r2SCAN+SOC predicts that a neutral P monovacancy in Y₄AsP₂ (P2₁/m, No. 11) (28-atom cell, chemical potentials of the pure elements) (remark: doubtful: it includes the strain energy of another functional's geometry) has a formation energy E_f of 4.27 eV.

GGA-PBEsol predicts that the (112̄0) facet of KLi₂AsBr₆ (R3̄, No. 148) (10.0 Å thick) has an IP of 6.63 eV.

DFT-LDA gives the (101̄0) facet of CoAuCuSn₃ (P3̄m1, No. 164) (3.5 Å thick) (remark: doubtful: it includes the strain energy of another functional's geometry) a γ_surf of 1.04 J m-2.

HSE06 hybrid DFT gives a neutral Ba self-interstitial in Ba₃MgTaNbO₉ (P3m1, No. 156) (30-atom cell, chemical potentials of the pure elements) (remark: doubtful: it includes the strain energy of another functional's geometry) a formation energy E_f of 8.25 eV.

rev-vdW-DF2 gives the (100) surface of BaPdGeSi2 (I4mm) (8.8 Å film) a vacuum work function of 3.81 eV.

r2SCAN+SOC gives HfPd₂Au (P4/mmm, No. 123) a density of electronic states g(E) within roughly 0.4 eV on either side of the Fermi level of 0.324 states/eV per atom.

r2SCAN meta-GGA gives Ge substituting for Ga in Hf₄AuGaN₂ (P6̄m2, No. 187) (1/4 substitution) an energy of substitution of -0.02 eV.

DFT-LDA gives ScAsTe (Pnma) (remark: doubtful: it includes the strain energy of another functional's geometry) a ΔH_f of -1.08 eV per atom.

r2SCAN+D3(BJ) gives As substituting for Se (site 3 of 4) in Hf3TiSe8 (P2/m) (6.25% As) an a-axis length of 8.847 Å, a unit-cell edge length b of 3.694 Å, a length of lattice vector c of 8.823 Å, an average distance from the dopant site to its 3 nearest neighbors of 2.639 Å and a relative variation of the volume per atom of -1.784 %.

GGA-PBEsol predicts that the (110) facet of MgPd₂Zn (P4/mmm, No. 123) (6.2 Å thick) has a γ_surf of 1.41 J m-2.

HSE06 hybrid DFT predicts that the (101̄0) facet of Sr₂Ni₄GeSi (P3̄m1, No. 164) (10.5 Å thick) has a vacuum work function of 3.26 eV.

r2SCAN meta-GGA predicts that Au₅Cu₄Al (P4/mmm, No. 123) has a density of electronic states g(E) within roughly 0.4 eV on either side of the Fermi level of 0.276 states/eV per atom.

r2SCAN+D3(BJ) predicts that the (100) surface of In2AlNAs2 (I-4m2) (4.0 Å film) has a computed band gap of 0.73 eV.

r2SCAN meta-GGA predicts that Sb substituting for Se in a sheet of Ga₂SeS (1/8 substitution) has a total spin magnetic moment of the cell of 1 Bohr magnetons and a max. atomic spin moment m_s of 0.224 Bohr magnetons.

MACE-MPA-0 (machine-learned potential) predicts that RuNi₈ (I4/mmm, No. 139) has a modulus of rigidity (Hill average) of 97.89 GPa, a Hill-averaged Young's modulus of 255.0 GPa, a second-order elastic constant C11 of 369.3 GPa, a second-order elastic constant C12 of 101.6 GPa, a second-order elastic constant C13 of 173.9 GPa and a second-order elastic constant C33 of 300.2 GPa.

HLE16 gives the (112̄0) facet of K₃Cl₂I (P3̄m1, No. 164) (6.9 Å thick) an IP of 6.15 eV.